| formula | system | theory | remark | result |
|---|---|---|---|---|
| a-InGaZnO4 at a low density of 5.53 g/cm³ | O atom (bonded to 1 In and 2 Ga at 1.85 to 2.12 Å), defect-free, quenched sample 7 | r2SCAN | such values missed their lab check; a learned potential made the glass | oxygen-17 quadrupolar coupling C_Q 5.63 MHz; electric field gradient asymmetry parameter 0.25 |
| amorphous In-Ga oxide (In:Ga = 3:1) | O atom (bonded to 2 In and 1 Ga at 1.83 to 2.17 Å) (the higher in coupling of 2 such), defect-free, quenched sample 2 | r2SCAN with semicore states | such values missed their lab check; a learned potential made the glass | oxygen-17 quadrupolar coupling C_Q 5.55 MHz |
| amorphous indium gallium zinc oxide with an atomic ratio of In:Ga:Zn = 1:1:2 | O atom (bonded to 1 In and 3 Zn at 1.96 to 2.22 Å), defect-free, quenched sample 1 | r2SCAN with semicore states | such values missed their lab check; a learned potential made the glass | oxygen-17 quadrupolar coupling C_Q -2.24 MHz |
| a-InZnO (In:Zn = 1:1) | O atom (bonded to 3 In and 1 Zn; 3.35 Å from the defect) at interstitial H (charge +1; as a hydroxyl; nearest metals In at 2.5 Å, In at 2.6 Å, In at 2.9 Å, In at 3.2 Å and Zn at 3.2 Å) | r2SCAN | such values missed their lab check; a learned potential made the glass; includes a lasting rearrangement of the glass | oxygen-17 quadrupolar coupling C_Q 1.82 MHz; electric field gradient asymmetry parameter 0.65 |
| a-InZnO (In:Zn = 2:1) | O atom (bonded to 4 In; 3.12 Å from the defect) at an O vacancy (charge +2; the missing O was bonded to 3 In and 1 Zn; nearest metals Zn at 1.9 Å, In at 2.3 Å, In at 2.6 Å, In at 2.7 Å and In at 3.2 Å) | HSE06 on r2SCAN geometries | such values missed their lab check; a learned potential made the glass | oxygen-17 quadrupolar coupling C_Q -1.79 MHz |
| a-InGaO (In:Ga = 1:1) | O atom (bonded to 2 In and 1 Ga at 1.82 to 2.21 Å), defect-free, quenched sample 4 | r2SCAN with semicore states | such values missed their lab check; a learned potential made the glass | oxygen-17 quadrupolar coupling C_Q 3.92 MHz |
| amorphous indium gallium zinc oxide with an atomic ratio of In:Ga:Zn = 2:2:1 | O atom (bonded to 3 In and 1 Ga; 3.77 Å from the defect) at interstitial H (charge +1; as a hydroxyl; nearest metals Ga at 2.4 Å, Ga at 2.4 Å, In at 2.9 Å, In at 3.1 Å and Ga at 3.1 Å) | r2SCAN | such values missed their lab check; a learned potential made the glass; the sign means little, as η is near 1 | oxygen-17 quadrupolar coupling C_Q -3.05 MHz; electric field gradient asymmetry parameter 0.93 |
| amorphous indium gallium zinc oxide with an atomic ratio of In:Ga:Zn = 4:1:1 | O atom (bonded to 3 In at 2.07 to 2.14 Å), defect-free, quenched sample 3 | r2SCAN | such values missed their lab check; a learned potential made the glass | oxygen-17 quadrupolar coupling C_Q 2.73 MHz; electric field gradient asymmetry parameter 0.83 |